{"formula": "GeH₂(OH)-SiH₃ + H₂O₂ reaction in water (Ge–Si bond oxidation, cluster model of SiGe)", "case": "stepwise oxidation mechanism, 3 additional explicit waters, etchant concentration 1 mol/L", "xc": "ωB97M-V/C-PCM//B3LYP-D4", "remark": "this method missed its lab check; the change with temperature is unreliable; ωB97M-V's barriers for Ge and SiGe are far above those from measured etch rates", "log10 of the Eyring rate per bond in s⁻¹ (80 °C, 1 mol/L of etchant)": -1.7}
{"formula": "aqueous oxidation of the Si-Si bond of SiH(SiH3)2-SiH3 (a cluster model of silicon) by H2O2 with H3O⁺", "case": "3 extra waters included explicitly, relative to the preassociated etchant at 1 M, single-step oxidation path", "xc": "PBE0-D3(BJ)/SMD//B3LYP-D4", "remark": "this method missed its lab check; the change with temperature is unreliable", "log10 of the Eyring rate per bond in s⁻¹ (80 °C, 1 mol/L of preassociated etchant)": -7.1}
{"formula": "aqueous cleavage of the Ga-O bond of Ga(OH)2(H2O)-OSn(OH)3 (a cluster model of an oxide of In, Ga, Zn or Sn, such as IGZO or ITO) by HF2⁻", "case": "microsolvated by 3 extra waters, 1 mol/L etchant, metal binds the entering ligand first", "xc": "r2SCAN-D4/SMD//B3LYP-D4", "remark": "this method missed its lab check; the change with temperature is unreliable; the metal has fewer neighbors than in many solids, so may react far more easily than its film; the metal may hold too few waters; ωB97M-V's barriers on metals are below measured ones; forms with a further bridge, which can be much lower, were left out", "log10 of the Eyring rate per bond in s⁻¹ (80 °C, 1 mol/L of etchant)": 10.2}
{"formula": "oxidation of the Si–Si bond in the silicon cluster model Si(SiH₃)₂(OH)-SiH₃ by HO₂⁻ in aqueous solution", "case": "stepwise oxidation mechanism, 6 additional explicit waters, etchant concentration 1 mol/L", "xc": "PBE0-D3(BJ)/SMD//B3LYP-D4", "remark": "this method missed its lab check; the change with temperature is unreliable", "log10 of the Eyring rate per bond in s⁻¹ (80 °C, 1 mol/L of etchant)": 6.0}
{"formula": "HF₂⁻ attack on Ge(OH)₃-OH in aqueous solution with Ge–O bond cleavage", "case": "extra explicit waters: 3, etchant: 1 M, mechanism: associative", "xc": "ωB97M-V/C-PCM//B3LYP-D4", "remark": "this method missed its lab check; the change with temperature is unreliable", "log10 of the Eyring rate per bond in s⁻¹ (80 °C, 1 mol/L of etchant)": 8.9}
{"formula": "the aqueous cleavage of the Si-O bond of Si(OH)3-OSiH3 (a cluster model of SiO2) by water", "case": "6 further explicit waters, in pure water, associative path", "xc": "LC-ωPBE-D3(BJ)/SMD//B3LYP-D4", "remark": "this method missed its lab check; the change with temperature is unreliable", "log10 of the Eyring rate per bond in s⁻¹ (80 °C, in pure water)": -0.4, "log10 of the Eyring rate per bond in s⁻¹ (160 °C, in pure water)": 0.0}
{"formula": "HF-induced Ge-Ge bond breaking in GeF₃-GeH₃ (a germanium cluster model) in water", "case": "extra explicit waters: 3, etchant: 1 M, mechanism: associative", "xc": "LC-ωPBE-D3(BJ)/SMD//B3LYP-D4", "remark": "this method missed its lab check; the change with temperature is unreliable; ωB97M-V's barriers for Ge and SiGe are far above those from measured etch rates", "log10 of the Eyring rate per bond in s⁻¹ (80 °C, 1 mol/L of etchant)": -16.5}
{"formula": "aqueous reaction Si(NH₂)(OH)₂-NHSiH₃ + OH⁻ (Si–N scission, SiN_x cluster model)", "case": "extra explicit waters: 3, etchant: 1 M, mechanism: associative", "xc": "DLPNO-CCSD(T)/CBS//B3LYP-D4 plus ωB97M-V/SMD solvation", "remark": "this method missed its lab check; the change with temperature is unreliable; probably overstates the barrier, as another protonated group would leave first; ωB97M-V's Si-N barriers are far below those from measured etch rates", "log10 of the Eyring rate per bond in s⁻¹ (80 °C, 1 mol/L of etchant)": 4.0}
{"formula": "aqueous cleavage of the Si-N bond of Si(NH2)3-NH2 (a cluster model of silicon nitride) by HO2⁻ (keeping its O-O bond)", "case": "extra explicit waters: 3, etchant: 1 M, mechanism: associative", "xc": "r2SCAN-D4/SMD//B3LYP-D4", "remark": "this method missed its lab check; the change with temperature is unreliable; ωB97M-V's Si-N barriers are far below those from measured etch rates", "log10 of the Eyring rate per bond in s⁻¹ (80 °C, 1 mol/L of etchant)": 4.9}
{"formula": "aqueous SiHF₂-H + OH⁻ reaction (Si-H bond broken)", "case": "extra explicit waters: 3, etchant: 1 M, mechanism: associative", "xc": "r2SCAN-D4/SMD//B3LYP-D4", "remark": "this method missed its lab check; the change with temperature is unreliable; another path, with a much lower barrier, may be taken instead", "log10 of the Eyring rate per bond in s⁻¹ (80 °C, 1 mol/L of etchant)": 3.3}
{"formula": "OH⁻-mediated In–O bond scission in the In₂O₃ model cluster In(OH)₂(H₂O)-OIn(OH)₂(H₂O) in water", "case": "reactants plus 3 explicit H2O, etchant conc. 1 M, hydrolysis route", "xc": "LC-ωPBE-D3(BJ)/SMD//B3LYP-D4", "remark": "this method missed its lab check; the change with temperature is unreliable; the metal has fewer neighbors than in many solids, so may react far more easily than its film; the metal may hold too few waters; ωB97M-V's barriers on metals are below measured ones; forms with a further bridge, which can be much lower, were left out", "log10 of the Eyring rate per bond in s⁻¹ (80 °C, 1 mol/L of etchant)": 9.5}
{"formula": "the aqueous cleavage of the Ge-F bond of Ge(OH)3-F by H3PO4", "case": "3 further explicit waters, etchant at 1 mol/L, associative path", "xc": "PBE0-D3(BJ)/SMD//B3LYP-D4", "remark": "this method missed its lab check; the change with temperature is unreliable", "log10 of the Eyring rate per bond in s⁻¹ (80 °C, 1 mol/L of etchant)": 6.3, "log10 of the Eyring rate per bond in s⁻¹ (160 °C, 1 mol/L of etchant)": 5.4}
{"formula": "reaction of the F⁻ anion with Si(OSiH₃)(OH)₂–OH (model compound for SiO₂) that cleaves the Si–O linkage in water", "case": "extra explicit waters: 3, etchant: 1 M, mechanism: associative", "xc": "PBE0-D3(BJ)/SMD//B3LYP-D4", "remark": "this method missed its lab check; the change with temperature is unreliable", "log10 of the Eyring rate per bond in s⁻¹ (80 °C, 1 mol/L of etchant)": -0.5}
{"formula": "wet-etch step in which OH⁻(aq) breaks the Ge-Ge bond of Ge(SiH₃)₂(OH)-GeH₃ (cluster model of SiGe)", "case": "extra explicit waters: 3, etchant: 1 M, mechanism: associative", "xc": "r2SCAN-D4/SMD//B3LYP-D4", "remark": "this method missed its lab check; the change with temperature is unreliable; ωB97M-V's barriers for Ge and SiGe are far above those from measured etch rates", "log10 of the Eyring rate per bond in s⁻¹ (80 °C, 1 mol/L of etchant)": -1.7}
{"formula": "Si–H bond-breaking reaction of the model silicon cluster Si(SiH₃)(OH)₂-H with HF₂⁻ in water", "case": "extra explicit waters: 3, etchant: 1 M, mechanism: associative", "xc": "LC-ωPBE-D3(BJ)/SMD//B3LYP-D4", "remark": "this method missed its lab check; the change with temperature is unreliable", "log10 of the Eyring rate per bond in s⁻¹ (80 °C, 1 mol/L of etchant)": 3.2}
{"formula": "wet-etch step in which H₃PO₄ in water breaks the Ga-O bond of the Ga₂O₃ cluster model Ga(OH)₂(H₂O)-OGa(OH)₂(H₂O)", "case": "microsolvated by 3 extra waters, 1 mol/L etchant, metal binds the entering ligand first", "xc": "r2SCAN-D4/SMD//B3LYP-D4", "remark": "this method missed its lab check; the change with temperature is unreliable; the metal has fewer neighbors than in many solids, so may react far more easily than its film; the metal may hold too few waters; ωB97M-V's barriers on metals are below measured ones; forms with a further bridge, which can be much lower, were left out", "log10 of the Eyring rate per bond in s⁻¹ (80 °C, 1 mol/L of etchant)": 8.3, "log10 of the Eyring rate per bond in s⁻¹ (160 °C, 1 mol/L of etchant)": 9.2}